Simulation summary

## monoclinic hafnia [P2$_{1}$/c], substitutional calcium on the hafnium site neighboring a missing oxygen atom
HSE06 results
metastable donor level (+/0) above E$_{v}$: 0.55 eV
metastable donor ionization energy (+/0): 5.14 eV